DFT results

With r2SCAN+D3(BJ), we obtain for ordered SiS₀.₅Te₀.₅Se in Cm, No. 8 (remark: doubtful) a hole effective mass (harmonic mean over directions) of 1.643 m_0. With SevenNet-l3i5 (machine-learned potential), we obtain for Mg1 Pb1 Se6 Sn4 in P2/m, No. 10 ([001], [010] shear strain component = +3.6%) a frequency of the lowest Γ-point optical mode (negative values denote imaginary frequencies) of -40.09 cm⁻¹. Calculations on Ga1 Mg1 Ru1 in I4mm, No. 107 with SevenNet-0 (machine-learned potential) (remark: without LO-TO splitting) yield a highest phonon wavenumber at q = 0 (without LO–TO splitting) of 294 cm⁻¹. With r2SCAN+rVV10, we obtain for Br4 Ca1 Sn1 in C2/m, No. 12 a cell volume per atom of 33.0 Å^3/atom. With rMS-RPBEl, we obtain for In2 Mg1 in I4/mcm, No. 140 a calculated band-gap energy of 0.00 eV. Calculations on SrPbSn2O6 in Imm2 with HSE yield a calculated band-gap energy of 2.79 eV. Calculations on As1 Sb1 Sr1 in P3m1, No. 156 with AM05 yield a N(E) within ~0.2 eV of EF of 0.224 states/eV per atom. Calculations on CuAlTe₂ (copper aluminium ditelluride) in R3m, No. 160 (under uniaxial strain of +3% in the [11̄00] direction) with r²SCAN yield a N(E) within ~0.2 eV of EF of 0.067 states/eV per atom, an energy difference ΔE with respect to the unstrained lattice of 4.978 meV per atom and a longitudinal stress in uniaxial tension (+) or compression (−) of 1.946 GPa. Calculations on Zn2SnSiAs4 in I-4 with GGA-PBEsol yield a highest Γ-point phonon frequency of the simulation cell of 371.3 cm⁻¹. Calculations on Cu2 O2 Sc1 Te2 Y1 in P4mm, No. 99 with M11 yield a calculated band-gap energy of 5.65 eV. With HISS, we obtain for Co4 Mn1 in I4/m, No. 87 (remark: doubtful: it relaxed to a cell whose proportions differ from the given one's by over 8%) a calculated band-gap energy of 0.00 eV. With GGA-PBEsol, we obtain for B1 Ga4 P5 in I4̄m2, No. 119 (remark: without LO-TO splitting) a highest phonon wavenumber at q = 0 (without LO–TO splitting) of 628 cm⁻¹. With AM05, we obtain for Au1 Li1 Pt1 Ti1 in I4̄m2, No. 119 a formation energy from the elements of -0.57 eV per atom. With GGA-PBEsol, we obtain for Ir1 Mo2 Ni1 in I4/mmm, No. 139 a bulk resistivity at room temperature of 26.5 μΩ-cm. Calculations on rhombohedral barium metatitanate (under uniaxial strain of +2.25% in the [112̄0] direction) with rigid-ion Morse (force field) (remark: doubtful) yield an energy difference ΔE with respect to the unstrained lattice of 4.419 meV per atom and a longitudinal stress in uniaxial tension (+) or compression (−) of 4.819 GPa. With r²SCAN, we obtain for BaMgPtGe2 in I-4m2 a theoretical density of 7.522 g cm⁻³, a mean NN distance of 2.801 Å, a lattice parameter a of 4.441 Å, a length of lattice vector c of 11.24 Å and an average nearest-neighbor distance at the 16-coordinate Ba site of 3.504 Å. Calculations on C1 Cu1 Ir1 La2 in P4/mmm, No. 123 with r²SCAN yield a cell volume per atom of 21.9 Å^3/atom. With MVS, we obtain for rock-salt BaO in Fm-3m (at 0.5 GPa) a calculated band-gap energy of 2.48 eV. As measured, BaO (Fm-3m) at ambient pressure has a band gap of 4.2 eV (single crystal). Calculations on Al1 As1 Bi1 In1 in P222₁, No. 17 with PET-MAD-S 1.6 (machine-learned potential) yield a Voigt–Reuss–Hill shear modulus of 24.67 GPa, a Young's modulus (Voigt–Reuss–Hill average) of 63.57 GPa, a polycrystalline Poisson's ratio ν (Hill average) of 0.288, a longitudinal wave speed cL in a polycrystal of 3.755 km/s, a shear sound speed (polycrystalline) of 2.047 km/s and a Debye temperature from elastic wave velocities of 218.7 K. Calculations on ordered PbGe₀.₄Si₀.₆ in Imm2, No. 44 with PET-MAD-S 1.6 (machine-learned potential) (remark: doubtful: it relaxed to a cell whose proportions differ from the given one's by over 8%) yield a formation energy from the elements of 0.28 eV per atom. Calculations on Ca2 O4 Ti1 in I4/mmm, No. 139 with GGA-PBEsol yield a highest Γ-point phonon frequency of the simulation cell of 881.5 cm⁻¹. With GGA-PBEsol, we obtain for Cd2 Rb2 Sn1 Te4 in C2/m, No. 12 a frequency of the lowest Γ-point optical mode (negative values denote imaginary frequencies) of 34.84 cm⁻¹, an average high-frequency dielectric constant of 8.314 and a zero-frequency electronic refractive index (directional average) of 2.884. With HSE, we obtain for CTAS (Ca₃Al₃Si₂TaO₁₄) a highest Γ-point phonon frequency of the simulation cell of 1008 cm⁻¹. Calculations on Ge2 Ir1 in Pnnm, No. 58 with HSE yield a formation energy from the elements of -0.32 eV per atom.